Relaxed structures from a DFT study of interstitial N at the threading mixed (a+c) dislocation in GaN (P63mc)

They can include metastable forms and reference structures, such as a clean host or a free molecule. Learned potentials proposed many of the starting structures, and made any amorphous part.

The defect in the dipole's cell (Ga336N337, charge -1), relaxed in r2SCAN:
673
Lattice="19.2073 -19.3712 2.4399 18.9034 19.3712 -3.2153 0 0 10.3674" pbc="T T T"
N 16.954 12.002 -1.874
N 21.711 9.221 -1.772
N 20.171 11.989 -1.759
N 23.341 11.994 -1.789
N 15.475 14.849 -1.832
N 18.729 14.771 -1.667
Ga 13.679 10.174 -1.556
N 21.925 14.762 -1.637
Ga 28.038 7.461 -1.473
N 17.466 17.569 -1.459
Ga 26.454 10.162 -1.359
N 20.639 17.535 -1.436
Ga 16.893 10.128 -1.279
Ga 15.336 12.957 -1.333
Ga 24.921 7.415 -1.191
Ga 23.306 10.155 -1.174
Ga 24.942 12.913 -1.179
Ga 26.605 4.681 -1.115
Ga 18.547 7.359 -1.139
Ga 21.759 7.393 -1.081
Ga 20.117 10.138 -1.148
Ga 18.574 12.903 -1.134
Ga 21.778 12.906 -1.089
Ga 17.15 15.7 -1.016
Ga 20.329 4.621 -0.907
Ga 23.499 4.654 -0.933
Ga 20.361 15.672 -0.943
Ga 35.389 0.994 -0.65
Ga 32.263 1.408 -0.685
Ga 25.385 1.921 -0.679
Ga 19.092 18.454 -0.723
Ga 19.129 1.829 -0.615
Ga 22.27 1.87 -0.624
Ga 30.302 -0.59 -0.495
Ga 27.371 -0.805 -0.37
Ga 21.063 -0.923 -0.289
Ga 24.227 -0.886 -0.327
N 7.086 4.643 -0.278
N 32.687 4.906 -0.326
Ga 12.849 0.538 -0.118
Ga 34.21 3.824 -0.114
N 10.356 4.579 -0.11
N 8.865 7.399 -0.061
Ga 26.225 -3.637 0.023
Ga 9.885 0.841 0.036
Ga 3.581 0.918 0.049
Ga 6.739 0.911 0.041
N 31.325 -4.399 0.104
N 10.525 10.21 0.098
Ga 29.473 -3.588 0.244
N 12.12 7.33 0.22
Ga 16.797 -3.794 0.326
Ga 5.452 3.697 0.264
Ga 8.659 3.666 0.334
N 29.531 4.897 0.33
N 13.713 4.417 0.405
N 13.722 10.189 0.417
Ga 31.177 3.961 0.486
Ga 7.215 6.473 0.456
N 27.99 7.493 0.468
Ga 11.928 3.58 0.562
Ga 10.431 6.419 0.641
N 15.328 7.292 0.592
N 26.406 10.191 0.586
N 15.374 12.976 0.637
Ga 31.277 -6.284 0.716
N 12.204 -4.768 0.735
N 16.917 10.132 0.687
Ga 15.402 -6.582 0.843
N 26.599 4.685 0.825
N 18.565 7.339 0.825
N 24.899 7.418 0.754
N 20.117 10.14 0.81
N 23.283 10.167 0.777
N 18.574 12.921 0.827
N 24.896 12.948 0.77
N 10.643 -7.431 0.896
N 17.126 4.512 0.934
N 21.762 7.38 0.874
Ga 12.083 9.214 0.864
N 21.753 12.929 0.865
N 17.134 15.729 0.947
N 33.493 -1.66 0.956
N 23.52 4.628 1.019
Ga 13.673 6.297 1.018
Ga 29.625 6.633 0.961
N 20.327 15.705 1.014
Ga 13.846 -9.26 1.088
N 28.672 2.02 1.08
N 20.359 4.589 1.054
Ga 28.02 9.285 1.085
Ga 13.688 12.072 1.062
N 7.552 -7.387 1.244
Ga 13.848 -4.062 1.194
Ga 33.104 -3.537 1.203
Ga 15.275 9.185 1.186
N 19.052 18.495 1.231
Ga 12.277 -6.582 1.346
N 9.226 -4.665 1.275
N 35.386 1.023 1.308
N 32.276 1.308 1.259
N 19.161 1.786 1.344
N 22.319 1.84 1.333
N 25.469 1.886 1.275
Ga 26.518 6.528 1.322
Ga 16.93 11.991 1.343
N 30.309 -0.532 1.407
N 16.008 1.64 1.361
Ga 28.247 3.859 1.391
Ga 16.952 6.408 1.407
Ga 18.51 9.207 1.404
Ga 24.885 9.246 1.351
Ga 23.342 11.991 1.445
Ga 15.44 14.809 1.376
Ga 10.691 -9.235 1.516
N 6.162 -4.608 1.499
Ga 23.378 6.482 1.526
Ga 21.719 9.228 1.459
Ga 20.158 11.981 1.467
N 11.204 -1.985 1.571
N 24.245 -0.921 1.631
N 27.372 -0.85 1.583
Ga 15.613 3.512 1.599
Ga 20.192 6.457 1.553
Ga 18.701 14.749 1.555
Ga 21.904 14.747 1.592
N 8.061 -1.85 1.688
N 14.768 -1.36 1.714
N 17.907 -1.053 1.732
N 21.085 -0.961 1.669
Ga 35.153 -0.854 1.714
Ga 25.145 3.741 1.689
Ga 9.165 -6.504 1.79
N 4.901 -1.833 1.76
Ga 32.129 -0.558 1.815
N 12.832 0.568 1.812
Ga 18.812 3.658 1.753
Ga 22 3.704 1.776
N 34.171 3.85 1.818
Ga 17.438 17.539 1.764
Ga 20.607 17.514 1.79
Ga 10.831 -3.823 1.858
Ga 27.164 1.046 1.922
N 19.881 -3.745 2.029
N 23.041 -3.709 1.951
N 26.257 -3.67 1.989
N 3.603 0.943 2.005
N 6.762 0.94 1.996
N 9.899 0.883 1.988
Ga 30.399 1.572 1.978
N 23.082 -14.721 2.124
Ga 7.767 -3.709 2.139
Ga 17.67 0.833 2.113
Ga 20.804 0.914 2.086
Ga 23.965 0.954 2.052
Ga 33.863 2.004 2.09
N 19.925 -14.711 2.189
N 21.63 -6.482 2.196
N 24.823 -6.456 2.177
N 29.541 -3.592 2.197
N 5.476 3.722 2.223
N 21.64 -11.973 2.274
N 24.834 -11.966 2.255
N 23.276 -9.22 2.266
N 26.49 -9.198 2.324
N 28.059 -6.403 2.33
N 16.776 -3.875 2.264
Ga 4.632 -3.693 2.255
Ga 29.035 -1.675 2.285
Ga 14.653 0.58 2.258
N 8.689 3.701 2.297
N 16.829 -14.631 2.38
N 18.491 -11.952 2.438
N 20.102 -9.237 2.366
N 18.482 -6.527 2.381
Ga 19.562 -1.879 2.447
Ga 22.726 -1.835 2.387
Ga 25.891 -1.778 2.372
Ga 12.884 -1.405 2.415
Ga 9.709 -1.003 2.391
N 31.063 3.684 2.399
N 7.237 6.492 2.416
Ga 19.634 -18.449 2.517
Ga 16.397 -2.03 2.542
Ga 3.353 -0.923 2.486
Ga 6.524 -0.931 2.453
N 11.961 3.599 2.52
N 16.951 -9.234 2.627
N 10.467 6.435 2.608
Ga 21.49 -15.68 2.723
N 31.34 -6.285 2.697
Ga 21.502 -4.616 2.697
Ga 24.683 -4.575 2.671
Ga 11.565 1.702 2.72
Ga 2.053 1.85 2.731
Ga 8.388 1.82 2.728
Ga 5.218 1.852 2.712
Ga 18.361 -15.664 2.833
N 15.358 -11.889 2.757
Ga 23.245 -7.364 2.85
N 15.345 -6.547 2.783
Ga 27.94 -4.495 2.808
Ga 32.63 4.633 2.825
N 12.119 9.206 2.837
Ga 20.071 -12.911 2.944
Ga 23.229 -12.904 2.855
Ga 21.703 -10.147 2.943
Ga 24.879 -10.122 2.916
Ga 26.446 -7.324 2.906
Ga 18.396 -4.675 2.867
Ga 7.104 4.618 2.944
N 29.576 6.496 2.901
Ga 28.088 -10.108 3.038
N 13.795 -9.22 3.027
Ga 20.095 -7.402 2.959
N 13.728 -3.771 3.012
N 13.736 6.306 2.996
N 27.981 9.229 3.026
N 13.717 12.08 3.037
Ga 18.559 -10.151 3.125
Ga 29.681 -7.266 3.136
Ga 10.362 4.537 3.103
Ga 16.944 -12.863 3.177
N 12.211 -11.865 3.232
Ga 16.976 -7.425 3.245
N 33.108 -3.523 3.169
Ga 8.854 7.387 3.156
N 15.307 9.182 3.159
N 12.216 -6.518 3.286
Ga 15.322 -4.711 3.338
Ga 31.32 -4.396 3.324
N 26.46 6.484 3.267
N 24.858 9.229 3.298
Ga 10.492 10.207 3.31
N 16.953 12.006 3.311
N 28.151 3.762 3.353
N 16.979 6.388 3.374
Ga 12.082 7.309 3.43
N 18.524 9.204 3.366
N 21.713 9.22 3.413
N 20.17 11.991 3.425
N 23.34 11.994 3.395
N 15.476 14.859 3.353
Ga 15.426 -10.119 3.461
N 10.636 -9.192 3.457
N 15.54 3.527 3.533
N 20.181 6.434 3.511
N 23.344 6.453 3.477
N 18.726 14.778 3.518
N 21.924 14.764 3.547
Ga 13.852 -12.751 3.638
N 25.083 3.688 3.636
Ga 13.759 4.428 3.644
Ga 29.814 4.665 3.577
Ga 13.678 10.18 3.628
Ga 13.844 -7.432 3.684
N 9.104 -6.458 3.734
N 35.123 -0.816 3.667
N 32.126 -0.547 3.75
N 18.768 3.628 3.71
N 21.95 3.663 3.73
Ga 28.068 7.421 3.702
N 20.636 17.539 3.747
N 17.46 17.587 3.726
N 10.736 -3.736 3.794
Ga 15.297 7.301 3.802
Ga 26.463 10.15 3.826
Ga 12.27 -10.087 3.889
N 27.053 0.964 3.885
N 30.254 1.313 3.894
Ga 16.893 10.13 3.905
Ga 15.335 12.962 3.854
Ga 12.352 -4.722 3.981
N 20.745 0.864 4.039
N 23.89 0.897 4.004
N 33.836 2.084 4.048
Ga 18.55 7.358 4.046
Ga 24.93 7.416 3.992
Ga 20.118 10.138 4.036
Ga 23.308 10.155 4.01
Ga 18.573 12.907 4.05
Ga 24.944 12.909 4.005
Ga 10.71 -7.409 4.142
N 7.701 -3.658 4.086
N 17.618 0.792 4.062
Ga 17.086 4.563 4.147
Ga 26.65 4.707 4.059
Ga 21.765 7.391 4.103
Ga 21.778 12.907 4.095
N 4.581 -3.652 4.207
N 28.937 -1.777 4.242
Ga 33.477 -1.725 4.166
N 14.616 0.553 4.192
Ga 17.151 15.713 4.17
Ga 20.361 15.675 4.241
N 22.665 -1.89 4.343
N 25.827 -1.845 4.329
Ga 28.556 2.07 4.325
Ga 20.34 4.619 4.277
Ga 23.523 4.649 4.251
N 19.506 -1.936 4.402
N 12.826 -1.324 4.351
N 3.303 -0.881 4.441
N 6.466 -0.883 4.409
N 9.649 -0.95 4.351
N 19.646 -18.42 4.474
Ga 7.577 -7.384 4.488
Ga 9.255 -4.689 4.519
N 16.391 -2.11 4.493
Ga 30.345 -0.58 4.508
Ga 35.323 0.981 4.525
Ga 32.154 1.301 4.475
Ga 25.456 1.907 4.481
Ga 19.091 18.459 4.463
N 21.447 -4.66 4.649
N 24.647 -4.615 4.631
Ga 15.987 1.716 4.584
Ga 19.139 1.828 4.569
Ga 22.298 1.87 4.559
N 21.505 -15.658 4.677
Ga 6.153 -4.623 4.736
N 11.501 1.786 4.678
N 2.001 1.89 4.685
N 5.172 1.892 4.667
N 8.348 1.868 4.685
N 18.359 -15.639 4.784
N 23.238 -12.888 4.81
N 23.223 -7.383 4.805
N 18.316 -4.737 4.813
N 27.928 -4.539 4.777
Ga 11.151 -2.07 4.805
Ga 27.363 -0.797 4.825
N 32.498 4.709 4.813
N 20.062 -12.897 4.894
N 21.687 -10.146 4.895
N 24.884 -10.119 4.874
N 20.048 -7.425 4.906
N 26.451 -7.338 4.869
Ga 8.028 -1.883 4.915
Ga 21.063 -0.923 4.897
Ga 24.222 -0.884 4.866
N 7.083 4.644 4.906
N 28.113 -10.107 5.004
Ga 4.87 -1.854 4.988
Ga 14.737 -1.281 4.952
Ga 17.887 -0.994 4.954
Ga 34.149 3.811 5.027
N 16.914 -12.857 5.121
N 18.521 -10.156 5.071
N 29.719 -7.28 5.109
Ga 12.85 0.54 5.065
N 10.354 4.58 5.074
N 8.864 7.4 5.123
Ga 18.105 -17.501 5.234
N 16.903 -7.468 5.189
Ga 23.017 -3.673 5.178
Ga 26.22 -3.623 5.209
Ga 9.884 0.842 5.22
Ga 3.57 0.921 5.233
Ga 6.734 0.913 5.225
N 15.203 -4.809 5.276
N 31.317 -4.368 5.29
Ga 19.867 -3.707 5.262
N 10.525 10.214 5.281
Ga 19.961 -14.752 5.426
Ga 23.112 -14.748 5.354
N 15.359 -10.164 5.404
Ga 21.628 -6.457 5.429
Ga 24.805 -6.424 5.403
Ga 29.485 -3.506 5.442
Ga 5.447 3.698 5.448
N 12.119 7.332 5.403
Ga 21.664 -11.986 5.507
Ga 24.842 -11.973 5.481
Ga 23.279 -9.21 5.496
Ga 26.478 -9.184 5.546
Ga 28.026 -6.365 5.546
Ga 16.795 -3.797 5.512
Ga 8.656 3.667 5.517
Ga 16.864 -14.704 5.624
N 13.765 -12.859 5.572
Ga 20.122 -9.234 5.604
N 13.768 -7.478 5.624
Ga 18.498 -6.508 5.624
N 13.712 4.417 5.588
N 29.749 4.633 5.594
Ga 7.213 6.473 5.64
N 28.026 7.414 5.639
N 13.721 10.194 5.6
Ga 18.527 -11.984 5.675
Ga 11.927 3.58 5.745
N 12.206 -10.14 5.829
Ga 10.43 6.419 5.825
N 15.328 7.294 5.775
N 26.427 10.162 5.77
N 15.369 12.992 5.822
Ga 16.984 -9.268 5.873
Ga 31.272 -6.269 5.9
N 12.203 -4.773 5.919
N 24.914 7.407 5.94
N 16.916 10.136 5.871
Ga 15.399 -11.985 6.016
Ga 15.4 -6.587 6.029
N 26.633 4.672 6.002
N 18.566 7.34 6.009
Ga 12.083 9.216 6.047
N 20.119 10.139 5.993
N 23.29 10.162 5.961
N 18.574 12.922 6.01
N 21.756 12.926 6.049
N 24.904 12.936 5.954
N 10.645 -7.44 6.082
N 33.511 -1.632 6.144
Ga 31.309 3.648 6.097
N 17.128 4.513 6.117
Ga 29.66 6.504 6.08
N 21.766 7.378 6.057
N 17.133 15.735 6.13
N 20.363 4.589 6.237
N 23.53 4.625 6.201
Ga 13.673 6.298 6.201
Ga 13.686 12.077 6.246
N 20.328 15.703 6.198
Ga 13.846 -9.273 6.27
N 28.559 1.953 6.251
Ga 28.04 9.23 6.257
N 7.555 -7.394 6.431
Ga 13.846 -4.067 6.38
Ga 33.107 -3.539 6.385
N 30.399 -0.718 6.403
N 32.002 1.756 6.377
N 25.471 1.869 6.438
Ga 15.275 9.187 6.37
N 19.06 18.495 6.416
Ga 12.287 -11.94 6.478
Ga 12.277 -6.587 6.531
N 9.226 -4.668 6.459
N 35.308 1.059 6.491
N 16.009 1.639 6.545
N 19.162 1.785 6.527
N 22.319 1.838 6.514
Ga 26.529 6.508 6.515
Ga 24.892 9.237 6.534
Ga 16.927 11.998 6.526
Ga 28.237 3.789 6.594
Ga 16.952 6.409 6.59
Ga 18.51 9.209 6.587
Ga 21.722 9.227 6.642
Ga 23.346 11.987 6.628
Ga 15.429 14.831 6.564
Ga 10.7 -9.248 6.703
N 6.162 -4.611 6.684
Ga 20.194 6.457 6.736
Ga 23.383 6.479 6.708
Ga 20.158 11.981 6.651
Ga 18.7 14.749 6.738
N 11.203 -1.987 6.755
N 24.248 -0.925 6.821
N 27.382 -0.867 6.778
Ga 15.613 3.512 6.781
Ga 21.905 14.744 6.776
N 8.061 -1.851 6.872
N 4.9 -1.833 6.944
N 14.766 -1.362 6.898
N 17.906 -1.055 6.916
N 21.085 -0.963 6.854
Ga 35.157 -0.83 6.909
Ga 18.814 3.658 6.935
Ga 25.153 3.726 6.86
Ga 9.167 -6.509 6.974
Ga 10.832 -3.825 7.041
N 12.832 0.568 6.995
Ga 30.151 1.15 7.014
Ga 22.003 3.703 6.958
N 34.114 3.929 6.988
Ga 17.445 17.538 6.951
Ga 20.612 17.511 6.975
N 23.039 -3.712 7.134
Ga 32.097 -0.75 7.069
N 18.046 -17.455 7.19
N 19.878 -3.749 7.213
N 26.25 -3.682 7.17
N 3.594 0.944 7.188
N 6.759 0.939 7.18
N 9.898 0.882 7.171
Ga 23.959 0.954 7.236
Ga 27.115 1.011 7.216
N 23.074 -14.722 7.308
Ga 7.768 -3.711 7.323
Ga 17.669 0.832 7.296
Ga 20.802 0.913 7.269
Ga 33.815 2.077 7.286
N 19.905 -14.717 7.376
N 24.831 -11.966 7.439
N 23.272 -9.223 7.45
N 21.626 -6.485 7.38
N 24.82 -6.459 7.361
N 16.773 -3.881 7.449
Ga 4.632 -3.694 7.439
N 29.527 -3.526 7.387
Ga 14.654 0.579 7.442
N 5.472 3.721 7.406
N 21.633 -11.977 7.458
N 26.49 -9.195 7.506
N 28.063 -6.394 7.507
N 8.688 3.7 7.48
N 16.791 -14.648 7.567
N 18.476 -11.963 7.621
N 20.095 -9.243 7.551
N 18.474 -6.537 7.567
Ga 19.562 -1.882 7.632
Ga 22.726 -1.838 7.575
Ga 25.892 -1.797 7.559
Ga 29.056 -1.559 7.618
Ga 12.882 -1.403 7.598
Ga 9.708 -1.004 7.575
Ga 6.524 -0.931 7.637
N 7.235 6.489 7.6
Ga 19.607 -18.448 7.7
Ga 16.396 -2.033 7.726
Ga 3.352 -0.923 7.67
N 11.961 3.598 7.703
N 16.932 -9.259 7.815
N 10.466 6.433 7.791
Ga 21.478 -15.68 7.907
N 31.338 -6.275 7.878
Ga 21.5 -4.619 7.881
Ga 24.68 -4.581 7.858
Ga 11.565 1.701 7.903
Ga 8.387 1.819 7.912
Ga 2.043 1.851 7.913
Ga 5.214 1.852 7.895
Ga 18.335 -15.671 8.017
Ga 23.225 -12.904 8.039
N 15.32 -11.953 7.956
Ga 23.242 -7.367 8.034
N 15.34 -6.558 7.967
Ga 27.947 -4.479 7.989
N 29.538 6.575 8.018
N 12.12 9.201 8.02
Ga 20.062 -12.914 8.127
Ga 21.699 -10.15 8.127
Ga 24.878 -10.121 8.098
Ga 20.092 -7.406 8.143
Ga 26.449 -7.32 8.087
Ga 18.393 -4.682 8.051
N 31.03 3.78 8.123
Ga 7.102 4.616 8.127
Ga 32.693 4.801 8.146
Ga 28.087 -10.106 8.221
N 13.783 -9.243 8.21
N 13.727 -3.779 8.197
N 13.736 6.304 8.179
N 27.97 9.248 8.2
N 13.72 12.069 8.22
Ga 18.552 -10.159 8.309
Ga 29.679 -7.261 8.319
N 33.093 -3.48 8.349
Ga 10.362 4.535 8.287
Ga 8.853 7.383 8.339
N 15.308 9.179 8.342
Ga 16.935 -12.88 8.369
N 12.207 -11.908 8.41
Ga 16.968 -7.442 8.429
N 12.214 -6.53 8.47
Ga 15.32 -4.721 8.523
Ga 31.319 -4.384 8.51
N 28.079 3.709 8.52
N 26.457 6.475 8.463
N 18.524 9.203 8.549
N 24.856 9.229 8.481
Ga 10.492 10.199 8.493
Ga 15.404 -10.159 8.641
N 10.643 -9.218 8.643
N 29.517 0.586 8.65
N 16.977 6.387 8.557
Ga 12.081 7.306 8.613
N 15.537 3.526 8.716
N 20.177 6.435 8.694
N 23.335 6.456 8.659
Ga 13.801 -12.886 8.767
N 25.037 3.686 8.808
Ga 13.757 4.426 8.827
Ga 29.559 4.845 8.803
Ga 13.84 -7.451 8.866
N 9.108 -6.469 8.916
N 35.143 -0.794 8.855
N 32.109 -0.448 8.945
N 18.759 3.628 8.892
N 21.931 3.663 8.911
N 10.736 -3.741 8.977
Ga 15.296 7.3 8.986
Ga 12.269 -10.13 9.076
Ga 12.351 -4.732 9.164
N 17.611 0.792 9.245
N 20.726 0.861 9.221
N 23.841 0.891 9.186
N 26.925 0.979 9.152
N 33.959 2.129 9.221
Ga 10.71 -7.428 9.324
N 7.704 -3.663 9.269
N 30.978 2.795 9.286
Ga 17.081 4.563 9.33
N 4.585 -3.658 9.39
Ga 33.484 -1.651 9.387
N 14.613 0.552 9.375
N 22.665 -1.895 9.528
N 25.832 -1.866 9.512
N 12.826 -1.327 9.534
N 9.65 -0.953 9.534
Ga 28.626 2.006 9.478
N 19.506 -1.936 9.586
N 28.977 -1.925 9.593
N 3.308 -0.884 9.625
N 6.469 -0.886 9.593
N 19.619 -18.412 9.657
Ga 7.586 -7.404 9.667
Ga 9.257 -4.697 9.702
N 16.391 -2.109 9.676
N 21.446 -4.661 9.833
N 24.643 -4.624 9.818
Ga 15.983 1.717 9.767
N 5.18 1.892 9.85
N 21.495 -15.657 9.86
Ga 6.157 -4.631 9.918
N 11.502 1.785 9.861
N 2.02 1.891 9.866
N 8.35 1.867 9.868
N 18.338 -15.63 9.966
N 23.234 -12.89 9.993
N 23.22 -7.387 9.989
N 18.317 -4.734 9.996
N 27.903 -4.599 9.956
Ga 11.152 -2.075 9.988
N 20.058 -12.895 10.077
N 21.686 -10.148 10.078
N 24.88 -10.126 10.056
N 20.049 -7.424 10.09
N 26.441 -7.359 10.05
Ga 8.031 -1.887 10.098
Ga 14.738 -1.28 10.135
Ga 17.887 -0.992 10.137
N 28.112 -10.113 10.187
Ga 4.874 -1.859 10.172
N 16.911 -12.841 10.31
N 18.522 -10.152 10.254
N 29.718 -7.292 10.294
Ga 18.08 -17.49 10.417
N 16.906 -7.46 10.371
Ga 19.868 -3.706 10.445
Ga 23.018 -3.675 10.361
Ga 23.107 -14.75 10.537
N 15.206 -4.805 10.461
Ga 19.953 -14.749 10.609
N 15.361 -10.14 10.581
Ga 21.628 -6.457 10.612
Ga 24.804 -6.431 10.586
N 13.745 -12.798 10.712
Ga 21.662 -11.987 10.69
Ga 24.84 -11.977 10.664
Ga 23.278 -9.213 10.679
Ga 26.473 -9.196 10.729
Ga 28.015 -6.396 10.73
Ga 16.851 -14.689 10.808
Ga 20.124 -9.232 10.787
N 13.769 -7.469 10.807
Ga 18.501 -6.503 10.805
Ga 18.528 -11.977 10.862
N 12.204 -10.119 11.015
Ga 16.988 -9.257 11.053
Ga 15.395 -11.95 11.183
Ga 12.263 -11.912 11.662
N 18.095 -17.445 12.366
